First-principles data

| crystal | space group | system | method | electron affinity [eV] |
|---|---|---|---|---|
| Ca4SiN4(001) | P21/c, No. 14 | outermost layer Ca, subsurface N, from the bulk band edges | r²SCAN | 0.14 |
| C8H12Li2N2O13(010) | P21/m, No. 11 | outermost layer HO2 (out of C2HO2), subsurface 2 H, 2 C (out of C2HO2), O, O, O, 2 C, 3 H, Li2O3N2, 3 H, 2 C, O, O, O and C2HO2, from the bulk band edges | HSE06 | 5.21 |
| CaSi2B2O8(101) | Pnma, No. 62 | outermost layer 2 O, subsurface Ca, from the bulk band edges | r²SCAN | 1.14 |
| orthorhombic perovskite AlScO3(001) | - | outermost layer 2 O, subsurface O, from the bulk band edges | r²SCAN | 1.75 |
| CHKN2(010) | P212121, No. 19 | outermost layer H, subsurface H and CN2, from the bulk band edges | HSE06 | 0.14 |
| C16H12CdCl2N4O2 | C2/c | (001) surface, ending in H over H and H, from the bulk band edges | HSE06 | 1.93 |
| Lu2SiO5 | P21/c | (10-1) surface, ending in O over O, O and Lu, from the bulk band edges | r²SCAN | 1.75 |
| Cu2La2CaO6(101) | I4/mmm, No. 139 | outermost layer CuO, subsurface O, from the bulk band edges | HSE06 | 2.06 |
| AlGaBaTe4(110) | P4/nbm, No. 125 | outermost layer half a plane of Ba, subsurface Te, from the bulk band edges | r2SCAN+rVV10 | 2.75 |
| Mg2SrSb2(0001) | P-3m1, No. 164 | outermost layer Mg, subsurface Sb, from the bulk band edges | HSE06 | 2.62 |
| ordered Sr0.5Ca0.5O2(001) | C2/m, No. 12 | outermost layer O, subsurface Sr, from the bulk band edges | HSE06 | 0.71 |
| NbCsB2O6(010) | Pmn21, No. 31 | outermost layer O, subsurface Cs and Nb, from the bulk band edges | HSE06 | 2.03 |
| CaAl2Ge2O8 | P-3 | (10-10) surface, ending in half a plane of CaO2 over AlGeO, from the bulk band edges | HSE06 | 2.40 |
| MgYb2S4 thiospinel(111) | - | outermost layer half a plane of Yb, subsurface Mg, from the bulk band edges | r²SCAN | 4.92 |
| IrSnCuS4(103) | Imma, No. 74 | outermost layer Cu, subsurface 2 S, from the bulk band edges | r²SCAN | 4.62 |
| WSrBa2O6(0001) | R-3, No. 148 | outermost layer half a plane of Sr, subsurface Ba, from the bulk band edges | r²SCAN | -0.04 |
| Ag(AsF6)F | Pnma | (011) surface, ending in F over F, from the bulk band edges | r²SCAN | 8.68 |
| InPS4(112) | I-4, No. 82 | outermost layer S, subsurface InP, from the bulk band edges | r²SCAN | 3.59 |
| double perovskite WCoCa2O6(001) | - | outermost layer 2 O, subsurface CoW, from the bulk band edges | r2SCAN+U | 3.22 |
| orthorhombic Ru2Ge3(110) | - | outermost layer Ge, subsurface Ge and Ge, from the bulk band edges | HSE06 | 3.60 |
| pyrite-type ZnS2(210) | - | outermost layer half a plane of Zn, subsurface S, from the bulk band edges | r²SCAN | 3.72 |
| Sr2MgWO6 | Fm-3m | (100) surface, ending in half a plane of Sr2O2 over MgWO4, from the bulk band edges | r²SCAN | 0.82 |
| ZnCaO2(101) | Pnma, No. 62 | outermost layer Zn, subsurface O, from the bulk band edges | HSE06 | 1.43 |
| Co3YO6(010) | C2/m, No. 12 | outermost layer CoO2, subsurface YCoO2, from the bulk band edges | r2SCAN+U | 3.76 |
| C7H9Cl4Hg2NO(-111) | P-1, No. 2 | outermost layer H, subsurface H and H, from the bulk band edges | HSE06 | 3.28 |
| AgBaTeF(102) | P4/nmm, No. 129 | outermost layer AgF, subsurface Te, from the bulk band edges | r2SCAN+rVV10 | 2.07 |
| VMnCa2O6(12-1) | P21/m, No. 11 | outermost layer 2 O, subsurface O, from the bulk band edges | r2SCAN+U | 5.09 |
| BaGe2 | Pnma | (100) surface, ending in Ba over Ge, from the bulk band edges | r²SCAN | 1.97 |
| KNa2BN2 | I4/mmm | (101) surface, ending in half a plane of K over Na, from the bulk band edges | r²SCAN | -0.44 |
| Ga4Ba3O9(010) | P-1, No. 2 | outermost layer Ba, subsurface O, from the bulk band edges | r²SCAN | 0.85 |
| scheelite-type HfSiO4(001) | I41/a, No. 88 | outermost layer 2 O, subsurface HfSi, from the bulk band edges | HSE06 | 2.12 |
| Tl3PS4(011) | Pnma, No. 62 | outermost layer S, subsurface S, from the bulk band edges | HSE06 | 3.15 |